Simulation summary

crystal, method, E_rel (start = 0) [eV]
"Si: the Si(001) surface with 1 Cl, 1 F and 2 H added, structure 8f918b", PBEsol, 0.30